Calculated properties

Within rev-vdW-DF2//r2SCAN+rVV10, the reaction GeH3SiH3(g) → GeH2SiH3* + H* (dissociative adsorption) at the two atoms of one dimer (bare Ge and bare Ge) on otherwise H-terminated Ge(001)-(2×1) (periodic surface cell, 2.56 nm²) (remark: not checked against measurements) is found to have an adsorption energy before reaction (negative if bound) of -0.49 eV and a reaction energy (from the separated reactants to the product) of -1.61 eV.
Within rev-vdW-DF2//r2SCAN+rVV10, the reaction B-O-H* + Sn(NMe2)4 → B-O-Sn(NMe2)3* + HNMe2 (next cycle's ligand exchange; following O-H* + BCl3 → O-BCl2* + HCl and then O-BCl2* + H2O → O-BCl(OH)* + HCl and then O-BCl(OH)* + H2O → O-B(OH)2* + HCl; the grafted B is bonded to one O of the surface) on α-cristobalite SiO2(101) with 4.9 single silanols per nm² (1.63 nm² cell) (remark: not checked against measurements) is found to have an adsorption energy before reaction (negative if bound) of -1.46 eV, a reaction energy (from the separated reactants to the separated products) of -0.71 eV, a reaction energy (from the separated reactants to the separated products, at the best site found) of -1.10 eV, a reaction energy (from the separated reactants to the adsorbed products, before desorption) of -2.15 eV and a desorption energy of the gaseous product of 1.44 eV.
The reaction O-H* + [Cu(iPr-amd)]2 → O-Cu2(iPr-amd)* + HiPr-amd (first ligand exchange; iPr-amd = N,N'-diisopropylacetamidinato) on (0001)-oriented α-Al2O3 with a hydroxylated surface, 15.3 bridge-bonded OH per nm² (periodic surface cell, 1.37 nm²) was studied in HSE06-D3(BJ)//r2SCAN+rVV10 (remark: not checked against measurements), where its adsorption energy before reaction (negative if bound) equals -1.92 eV, its reaction energy (from the separated reactants to the separated products) equals -0.20 eV, its reaction energy (from the separated reactants to the separated products, at the best site found) equals -0.32 eV, its reaction energy (from the separated reactants to the adsorbed products, before desorption) equals -0.73 eV and its desorption energy of the gaseous product equals 0.53 eV.
The etch step *Al + *NH2 + HCl(g) → *Al-Cl + NH3(g) (HCl turning NH2 into NH3; once the site has reacted with 1 HCl) on AlN(10-10) surface with one NH2 on every surface Al atom and one H on every surface N atom (supercell cross-section 0.93 nm²) was studied in rev-vdW-DF2//r2SCAN+rVV10 (remark: not checked against measurements), where its adsorption energy before reaction (negative if bound) equals -0.31 eV.
Within HSE06-D3(BJ)//r2SCAN+rVV10 with a CCSD(T) cluster correction, the etch step (*N)2(*NH)Si(OCH3) + HCl(g) → (*N)2(*NH)SiCl + CH3OH(g) (HCl replacing OCH3) on β-Si3N4(0001) with 6.0 NH2 and 6.0 NH per nm² (1.50 nm² cell) (remark: not checked against measurements; a proton is already shared or passed in the adsorbed state) is found to have an adsorption energy before reaction (negative if bound) of -0.94 eV.
The reaction H2S(g) → SH* + H* (dissociative adsorption; SH goes to the Al atom and H to the Sb atom) at two bonded surface atoms (bare Al and bare Sb) on adsorbate-free AlSb(110) (periodic surface cell, 1.61 nm²) was studied in ωB97M-V//r2SCAN+rVV10 (remark: not checked against measurements), where its adsorption energy before reaction (negative if bound) equals -0.93 eV and its reaction energy (from the separated reactants to the product) equals -0.80 eV.
The etch step F2(g) → F (on the site's neighbour Si) + F (on the site's own Si), with the surface's Si-Si parted (the first reaction of F2 near the Si-Si back bond of (*Si)(*SiH)SiF2; once the site has reacted with 1 HF) on Si(110):H (1 H per top Si) (supercell cross-section 1.25 nm²) was studied in RPBE//r2SCAN+rVV10 (remark: not checked against measurements), where its adsorption energy before reaction (negative if bound) equals 0.05 eV and its reaction energy (from the separated reactants to the product) equals -6.35 eV.
The reaction GaCl3(g) → GaCl2* + Cl* (dissociative adsorption; GaCl2 goes to the N atom and Cl to the In atom) at two bonded surface atoms (bare In and bare N) on adsorbate-free InN(10-10) (periodic surface cell, 1.61 nm²) was studied in RPBE//r2SCAN+rVV10 (remark: not checked against measurements), where its adsorption energy before reaction (negative if bound) equals -2.13 eV and its reaction energy (from the separated reactants to the product, at the best site found) equals 0.36 eV.
The reaction Zn(C2H5)2(g) + NH2* → NH(ZnC2H5)* + C2H6(g) (exchange with a surface group; the two bonds swap partners) at a surface Ga atom on H/GaN(0001), with the reaction site excluded from the H coverage (H-covered to 0.75 monolayer, next to an H-covered Ga, 1.05 nm² periodic surface cell) was studied in ωB97M-V//r2SCAN+rVV10 (remark: not checked against measurements; the surface rearranged as it relaxed), where its adsorption energy before reaction (negative if bound) equals -0.80 eV, its reaction energy (from the separated reactants to the separated products) equals -0.68 eV, its reaction energy (from the separated reactants to the adsorbed products, before desorption) equals -1.25 eV and its desorption energy of the gaseous product equals 0.57 eV.
Within rev-vdW-DF2//r2SCAN+rVV10, the reaction O-H* + VO(OiPr)3 → O-VO(OiPr)2* + iPrOH (first ligand exchange) on hydroxylated monoclinic HfO2(-111), with 2.3 terminal OH and 2.3 bridging OH per nm² (1.31 nm² cell) (remark: not checked against measurements) is found to have an adsorption energy before reaction (negative if bound) of -2.12 eV, a reaction energy (from the separated reactants to the separated products) of -2.00 eV and a reaction energy (from the separated reactants to the adsorbed products, before desorption) of -1.73 eV.
The reaction S-H* + ZnEt2 → S-ZnEt* + C2H6 (first ligand exchange) on zinc-blende ZnS(110), with one H2S for each top Zn, a third of them split into SH and H (1.22 nm² cell) was studied in RPBE//r2SCAN+rVV10 (remark: not checked against measurements; the reference surface relaxed to a lower form), where its adsorption energy before reaction (negative if bound) equals 0.41 eV, its reaction energy (from the separated reactants to the separated products) equals -1.42 eV, its reaction energy (from the separated reactants to the separated products, at the best site found) equals -1.83 eV, its reaction energy (from the separated reactants to the adsorbed products, before desorption) equals -1.25 eV and its desorption energy of the gaseous product equals -0.17 eV.
The reaction AlMe2(OiPr) → AlMe(OiPr)* + Me* (dissociative adsorption) on anatase TiO2(101) without adsorbates (slab area 1.16 nm² per cell) was studied in r2SCAN+rVV10 (remark: not checked against measurements), where its adsorption energy before reaction (negative if bound) equals -2.70 eV, its reaction energy (from the separated reactants to the product) equals -2.93 eV and its reaction energy (from the separated reactants to the product, at the best site found) equals -3.09 eV.
Within HSE06-D3(BJ)//r2SCAN+rVV10, the reaction SiH3Cl(g) → SiH3* + Cl* (dissociative adsorption; SiH3 goes to the Ge atom and Cl to the Sn atom) at the two atoms of one dimer (bare Ge and bare Sn) on otherwise H-covered Ge(001)-2×1 (2.56 nm² cell) (remark: not checked against measurements) is found to have an adsorption energy before reaction (negative if bound) of -0.63 eV and a reaction energy (from the separated reactants to the product) of -1.60 eV.
The reaction Al(CH3)3(g) → Al(CH3)2* + CH3* (dissociative adsorption; Al(CH3)2 goes to the As atom and CH3 to the Ga atom) at two bonded surface atoms (bare Ga and bare As) on clean (2×2)-reconstructed GaAs(111)A surface (periodic surface cell, 1.66 nm²) was studied in r2SCAN+rVV10 (remark: not checked against measurements), where its adsorption energy before reaction (negative if bound) equals -0.89 eV and its reaction energy (from the separated reactants to the product) equals -1.33 eV.
The reaction H2(g) + CH3* → H* + CH4(g) (exchange with a surface group; the molecule's H atom bonds to the surface group's C atom, and the rest of the molecule stays on the surface) at a surface Ga atom on otherwise clean (110)-oriented GaSb surface (neighbouring Sb capped by H, 1.58 nm² simulation cell) was studied in rev-vdW-DF2//r2SCAN+rVV10 (remark: not checked against measurements), where its adsorption energy before reaction (negative if bound) equals -0.06 eV, its reaction energy (from the separated reactants to the separated products) equals -0.08 eV, its reaction energy (from the separated reactants to the separated products, at the best site found) equals -0.31 eV, its reaction energy (from the separated reactants to the adsorbed products, before desorption) equals -0.24 eV and its desorption energy of the gaseous product equals 0.16 eV.
Within r2SCAN+rVV10, the reaction H2S(g) → SH* + H* (dissociative adsorption; SH goes to the Ga atom and H to the P atom) at the two atoms of one dimer (bare Ga and bare P) on clean GaP (001) 2×4 mixed-dimer structure (slab area 2.36 nm² per cell) (remark: not checked against measurements) is found to have an adsorption energy before reaction (negative if bound) of -0.58 eV and a reaction energy (from the separated reactants to the product) of -1.30 eV.
Within HSE06-D3(BJ)//r2SCAN+rVV10, the etch step (*NH)(*O)Si(OH)2 + H2O(g) → (*O)Si(OH)3 + *NH2 (H2O breaking the Si-N back bond; once the site has reacted with 1 H2O) on amorphous Si2N2O with 1.7 NH2, 3.4 OH and 3.4 NH per nm² (at the Si that starts bonded to O at 1.62, O at 1.63, O at 1.66 and N at 1.71 Å, whose 1.71 Å bond breaks, 1.18 nm² cell) (remark: not checked against measurements; one patch of a glass that a learned potential made; one site of one small amorphous model; the surface is metastable, as it has a lower form) is found to have an adsorption energy before reaction (negative if bound) of -0.73 eV and a reaction energy (from the separated reactants to the product, at the best site found) of 0.82 eV.
Within rev-vdW-DF2//r2SCAN+rVV10, the etch step *Zr + *OH + HBr(g) → *Zr-Br + H2O(g) (HBr turning OH into H2O; once the site has reacted with 1 HBr) on adsorbate-free monoclinic ZrO2(001) (supercell cross-section 1.07 nm²) (remark: not checked against measurements; the surface is metastable, as it has a lower form) is found to have an adsorption energy before reaction (negative if bound) of -0.43 eV.
The ligand transfer F* + BF2Cl → Cl* + BF3, which hands Cl to a top La atom (originally bonded to 9 F) on (0001) LaF3 (1.33 nm^2 surface supercell) was studied in HSE06-D3(BJ)//r2SCAN+rVV10 (remark: not checked against measurements), where its adsorption energy before reaction (negative if bound) equals -1.35 eV, its reaction energy (from the separated reactants to the separated products) equals -0.90 eV, its reaction energy (from the separated reactants to the adsorbed products, before desorption) equals -1.28 eV and its desorption energy of the gaseous product equals 0.38 eV.
Within r2SCAN+rVV10, the reaction CCl4(g) → CCl3* + Cl* (dissociative adsorption; CCl3 goes to the As atom and Cl to the In atom) at a threefold atom at the trench's edge and the dimer atom that it bears (bare In and bare As) on clean InAs(001)-β2(2×4) (periodic surface cell, 2.96 nm²) (remark: not checked against measurements) is found to have an adsorption energy before reaction (negative if bound) of -0.52 eV and a reaction energy (from the separated reactants to the product) of -2.18 eV.
The reaction Zn(CH3)2(g) → ZnCH3* + CH3* (dissociative adsorption; ZnCH3 goes to the Sb atom and CH3 to the In atom) at two bonded surface atoms (bare In and bare Sb) on clean InSb(110) (1.80 nm² cell) was studied in HSE06-D3(BJ)//r2SCAN+rVV10 (remark: not checked against measurements), where its adsorption energy before reaction (negative if bound) equals -0.86 eV and its reaction energy (from the separated reactants to the product) equals -1.08 eV.
The ligand transfer F* + Al(CH3)3 → CH3* + AlF(CH3)2, which hands CH3 to a top Zr atom (originally bonded to 6 F) on (-111) crystal plane of beta-phase ZrF4, as a surface (1.80 nm^2 surface supercell) was studied in r2SCAN+rVV10 (remark: not checked against measurements), where its adsorption energy before reaction (negative if bound) equals -0.87 eV, its reaction energy (from the separated reactants to the separated products) equals 0.33 eV, its reaction energy (from the separated reactants to the adsorbed products, before desorption) equals -1.24 eV and its desorption energy of the gaseous product equals 1.57 eV.
Within rev-vdW-DF2//r2SCAN+rVV10, the reaction SiHCl3 → SiHCl2* + Cl* (dissociative adsorption) on TiN(100) surface, no adsorbates or surface termination groups (periodic surface cell, 1.16 nm²) (remark: not checked against measurements) is found to have an adsorption energy before reaction (negative if bound) of -1.67 eV, a reaction energy (from the separated reactants to the product) of -1.53 eV and a reaction energy (from the separated reactants to the product, at the best site found) of -2.17 eV.
Within r2SCAN+rVV10, the reaction SiH3(NiPr2) → SiH3* + NiPr2* (dissociative adsorption) on O-precovered Mo(110) (0.5 ML, 3-fold hollows, 2×1 overlayer) (periodic surface cell, 1.12 nm²) (remark: not checked against measurements) is found to have an adsorption energy before reaction (negative if bound) of -0.71 eV, a reaction energy (from the separated reactants to the product) of -0.38 eV and a reaction energy (from the separated reactants to the product, at the best site found) of -1.39 eV.